{"compound": "amorphous In-Zn oxide (In:Zn = 1:5)", "system": "O atom (neighbours Zn at 1.91 Å (which has 2 O), Zn at 2.00 Å (4 O), Zn at 2.09 Å (4 O), In at 2.24 Å (6 O); 2.84 Å from the defect) at an O vacancy (charge 0; the missing O was bonded to 1 In and 3 Zn; nearest metals Zn at 1.3 Å, Zn at 1.5 Å, Zn at 2.1 Å, In at 2.6 Å and In at 3.4 Å)", "method": "r²SCAN", "remark": "not checked against measurements; a learned potential made the glass; includes a lasting rearrangement of the glass; with the core hole its sign may differ", "initial-state O 1s core-level binding energy shift relative to the O average in the defect-free film [eV]": 0.33, "O 1s BE shift (initial state only, same atom, defective minus pristine) [eV]": 0.39}
{"compound": "bare RuAl(110)", "system": "ordered monolayer of the carboxylic acid C5H10O2 (R-COOH → RCOO* + ½ H2, R = butyl), 3.99 molecules per nm², 1 per cell", "method": "BEEF-vdW on rev-vdW-DF2 geometries", "remark": "this kind of calculation missed its lab check; r2SCAN+rVV10's magnetism here may be an artefact; such changes were mostly too negative", "Φ_coated − Φ_uncoated [eV]": -0.96}
{"compound": "theta-Al₂O₃", "system": "Ga_Al-Va_O pair, charge -1, spin 1/2, on the Al site with 4 O at a mean 1.77 Å and the O site with 3 Al at a mean 1.79 Å, about C1 symmetry, nucleus: O with 3 Al at 1.88 to 1.94 Å and 1 Ga at 1.99 Å, 4.54 Å from the atom with the most spin", "method": "PBEsol on HSE06 geometries", "¹⁷O A_iso [MHz]": -57.3, "uniaxial hyperfine constant b of the oxygen-17 nucleus (A∥ = a + 2b) [MHz]": -6.57, "¹⁷O nuclear quadrupole coupling e²Qq/h [MHz]": -0.71, "Voronoi spin population of the atom [electrons]": 0.046}
{"compound": "a single W adatom on graphene under 1.5% of biaxial tension", "method": "r2SCAN+rVV10", "remark": "this method missed its lab check on barriers; functionals disagree on its spin", "surface migration energy by the hopping mechanism, easiest direction [eV]": 0.012}
{"compound": "zinc-blende GaAs", "space_group": "F4̄3m, #216", "system": "Irᵢ defect, charge +2, spin 1/2, about Cs symmetry, nucleus: As with 4 Ga at 2.45 to 2.46 Å, 6.19 Å from the atom with the most spin, mean of 2 alike", "method": "PBEsol on HSE06 geometries", "C_Q(⁷⁵As) [MHz]": 8.55, "Voronoi spin population of the atom [electrons]": 0.020}
{"compound": "substrate-free ZrO₂ film with a thickness of 6 cation layers, cut parallel to the (010) plane of the polar Pca21 crystal", "system": "polar c axis, coverage of 2 HCl per 27 Å² on each face", "method": "LDA on r2SCAN+rVV10 geometries", "remark": "not checked against measurements; the bare film is only metastable", "average adsorption energy E_ads per HCl molecule, referenced to the clean slab (negative if favourable) [eV]": -2.096}
{"compound": "interstitial Nb in amorphous Si₃N₄", "system": "electron chemical potential at midgap", "method": "r2SCAN+rVV10 on r2SCAN geometries", "remark": "not checked against measurements; a learned potential made the glass; the guest binds to a flaw of the glass in some cells", "most stable charge state [e]": 1}
{"compound": "H interstitial in amorphous In-Mg-Zn-O (In:Mg:Zn = 3:1:2)", "system": "q = -1, H–In = 1.81 Å, nearest O at 2.70 Å from H", "method": "r²SCAN", "remark": "a learned potential made the glass; this method's wavenumbers just missed their lab check", "top harmonic frequency among the H vibrations [cm^-1]": 1446, "net Bader charge of H [e]": -0.44}
{"compound": "hexagonal La₂O₃", "system": "Al_La-Si_La pair, charge -1, C1 symmetry, local vibrational mode: the 2nd highest of 7, mainly a stretch of O-Si", "method": "r²SCAN", "remark": "its lab check passed, but had no case like this; the structure may be metastable in r2SCAN", "change in harmonic wavenumber when the defect's silicon-28 atom is replaced by silicon-30 [cm^-1]": -7.8}
{"compound": "rutile TiO₂", "space_group": "P4₂/mnm, #136", "system": "Cr_Ti defect, charge -1, spin 3/2, about D2h symmetry, nucleus: O with 2 Ti at 1.91 Å and 1 Cr at 1.99 Å, 1.99 Å from the atom with the most spin, mean of 2 alike", "method": "DD-PBE0 on HSE06 geometries", "¹⁷O A_iso [MHz]": 3.71, "uniaxial hyperfine constant b of the oxygen-17 nucleus (A∥ = a + 2b) [MHz]": 0.43, "¹⁷O nuclear quadrupole coupling e²Qq/h [MHz]": -2.18, "Voronoi spin population of the atom [electrons]": 0.011}
{"compound": "indium gallium zinc oxide (InGaZnO₄)", "space_group": "P2/m, #10", "system": "N_O-Zn_Ga pair, cation-ordered model, O sublattice site surrounded by 2 Ga + 2 Zn at 1.99 Å on average, spin moment 2 μB at charge 0 and 1 μB at charge -1, higher-energy local minimum at charge -1", "method": "DD-r2SCAN", "remark": "one charge is never the lowest (negative U); the pair isn't bound at some charges", "generalised configuration coordinate offset ΔQ between the 0 and -1 charge states [amu^½ Å]": 2.30, "largest atomic displacement between the 0 and -1 charge states [Å]": 0.13}
{"compound": "a-ZrO₂-coated a-SiO₂", "system": "O vacancy (charge 0; 0.3 Å into the amorphous ZrO2 from the interface; nearest its centre are Si at 1.4 Å, Zr at 2.0 Å and O at 2.5 Å) in a stack", "method": "PBEsol on HSE06 geometries", "remark": "atoms' shifts narrowly missed their lab check; one small model of the interface", "change in initial-state Si 2p binding energy caused by the defect at one atom 1.4 Å from its centre [eV]": -0.76, "change in initial-state Zr 3d binding energy caused by the defect at one atom 2.0 Å from its centre [eV]": 0.01, "defect-induced O 1s BE shift without final-state effects (one atom 2.5 Å from the defect center, 3rd highest signed value of the 3 site types there) [eV]": -0.44, "initial-state O 1s core-level shift (CLS) in binding energy due to the defect for a single atom at 2.5 Å from its centre (2nd highest in value of 3 inequivalent sites there) [eV]": -0.28, "initial-state contribution to the defect-induced O 1s binding-energy shift ΔE_B of an individual atom 2.5 Å from the defect center (algebraically largest of 3 distinct shifts at that distance) [eV]": 0.09, "change in initial-state O 1s binding energy caused by the defect at one atom 2.7 Å from its centre [eV]": -0.47}
{"compound": "4H-SiC", "space_group": "P63mc", "system": "Sc on Si's site next to a vacancy of C, 4H polytype, charge 0, spin 1/2, on the hexagonal site of C and the quasi-cubic site of Si, about Cs symmetry, nucleus: C with 4 Si at 1.88 to 1.92 Å and 1 Sc at 2.91 Å, 1.88 Å from the atom with the most spin", "method": "r2SCAN on HSE06 geometries", "remark": "in a test radical the isotropic part was over 25% off the all-electron value", "isotropic HFCC for ¹³C [MHz]": 42.7, "dipolar part of the ¹³C hyperfine interaction, (A∥ − A_iso)/2 [MHz]": 6.55}
{"compound": "one Cd atom on suspended single-layer 1H-MoSe₂ with one O substituting for Se on the upper side", "method": "RPBE on r2SCAN+rVV10 geometries", "remark": "not checked against measurements", "through-layer migration barrier for an atom landing on the upper face, relative to its landing site [eV]": 5.58, "out-of-plane diffusion barrier across the sheet from the bottom side, from the landing site [eV]": 5.63}
{"compound": "tantalum nitride (TaN)", "space_group": "P6̄2m, #189", "system": "vacancy-mediated Cd diffusion, substituting for Ta, as a complex with a vacant Ta site", "method": "RPBE on r2SCAN geometries", "remark": "not checked against measurements; activation energies built on it missed their lab check", "migration barrier within the (001) plane [eV]": 4.21, "upper bound on the migration barrier for three-dimensional diffusion [eV]": 4.48, "energy of the highest solute–vacancy exchange transition state above the lowest-energy solute–vacancy pair [eV]": 0.74}
{"compound": "monoclinic HfO₂", "space_group": "P2₁/c, #14", "system": "C_O-Va_O pair, on O bonded to 3 Hf at 2.08 Å on average and O bonded to 3 Hf at 2.08 Å on average, magnetization 1 μB per cell at charge +3 and 0 μB per cell at charge +2, not the lowest-energy form at charge +2", "method": "HISS", "remark": "it has rearranged away from the named sites; one charge is never the lowest (negative U); the host also self-traps holes; such values missed their lab check", "vertical emission energy for radiative capture of a hole by the defect in charge state +2 [eV]": 2.20, "vertical valence-band-to-defect transition energy, initial charge +3 [eV]": 4.72}
{"compound": "a-In-Zn-O (cation ratio In:Zn = 2:1)", "system": "O atom (of a hydroxyl; neighbours Zn at 2.13 Å (which has 5 O), In at 2.17 Å (6 O), In at 2.27 Å (6 O); H at 0.978 Å; 0.98 Å from the defect) at interstitial H (charge +1; as a hydroxyl; nearest metals Zn at 2.4 Å, In at 2.5 Å, Zn at 2.5 Å, In at 2.9 Å and Zn at 3.1 Å)", "method": "HSE06 on r2SCAN geometries", "remark": "such values missed their lab check; a learned potential made the glass", "C_Q (e²qQ/h) of ¹⁷O [MHz]": -5.50, "asymmetry parameter of the nuclear quadrupole interaction": 0.76}
{"compound": "nickel silicide (NiSi₂)", "space_group": "Fm3̄m, #225", "system": "dissolved Co, chemical-potential range limited by precipitation of the pure elements or by vacancies forming spontaneously, without other compounds as competing phases", "method": "PBEsol on r2SCAN geometries", "remark": "the same calculation in r2SCAN missed its lab check; this route is in doubt", "equilibrium E_a for Ni-vacancy-assisted diffusion from the ground-state site, Ni-rich [eV]": 6.39, "activation energy for Si-vacancy-mediated diffusion at equilibrium under Ni-rich conditions, referenced to the most stable site [eV]": 1.71, "activation energy for Ni-vacancy-mediated diffusion at equilibrium under Si-rich conditions, referenced to the most stable site [eV]": 4.85, "equilibrium E_a for Si-vacancy-assisted diffusion from the ground-state site, Si-rich [eV]": 4.24}
{"compound": "a single Mn adatom on monolayer MoS2 under 1.5% of biaxial tension", "method": "r2SCAN+rVV10 in VASP", "remark": "this method missed its lab check on barriers; may depend on the cell and k-mesh; assumes that the spin changes freely along the path; functionals disagree on its spin", "surface migration energy by the hopping mechanism, easiest direction [eV]": 0.269}
{"compound": "HfF₄(100) with a single extra HfF₄ formula unit", "system": "reaction HfI* + F* + HI(g) → HfI2* + HF(g) at the added Hf atom (originally bonded to 6 F), cell area 1.52 nm²", "method": "ωB97M-V//r2SCAN+rVV10", "remark": "not checked against measurements", "reaction energy of the ligand uptake step [eV]": 0.39}
{"compound": "niobium boride (NbB₂)", "space_group": "P6/mmm, #191", "system": "vacancy-mediated Sb diffusion, substituting for Nb, as a complex with a vacant Nb site", "method": "optB86b-vdW on r2SCAN geometries", "remark": "not checked against measurements; activation energies built on it missed their lab check", "migration barrier within the (001) plane [eV]": 5.23, "upper bound on the migration barrier for three-dimensional diffusion [eV]": 7.82, "energy of the highest solute–vacancy exchange transition state above the lowest-energy solute–vacancy pair [eV]": 1.67}
{"compound": "Pbcn-phase HfO₂ with Sr and Mo substituting 6.25% and 6.25% of the cations, respectively", "system": "zero pressure, one Hf₂₈Sr₂Mo₂O₆₄ SQS", "method": "r2SCAN+rVV10", "remark": "not checked against measurements", "shortest axis of the pseudocubic unit cell [Å]": 4.987, "pseudocubic lattice parameter b_pc, with a_pc ≤ b_pc ≤ c_pc [Å]": 5.157, "longest pseudocubic lattice parameter [Å]": 5.610}
{"compound": "C-doped InSb (F-43m, 9.0×10²⁰ cm⁻³, 6.25% of Sb sites substituted)", "system": "periodic impurity array (q = 0), undoped r2SCAN+rVV10 latt. params., w/o SOC", "method": "HSE06 on r2SCAN geometries", "remark": "not checked against measurements; the doped cell's gap is inverted", "root-mean-square matrix element for hole scattering by dopants, multiplied by the cell volume, at wavevector transfer 0.68 Å⁻¹ and 0.27 eV from the band edge [eV Å³]": 100}
{"compound": "NiCp(NO) adsorbed on Ni/Si-terminated NiSi(111) precovered with 5.2 Cl per nm²", "system": "1.16 nm² cell", "method": "rev-vdW-DF2", "remark": "the layer rearranges into a higher form than its reference, and a lower one may exist; the search may have missed a lower arrangement of the layer", "d(Ni–N) in the adsorbate [Å]": 1.95, "d(N–O) in the adsorbate [Å]": 1.45}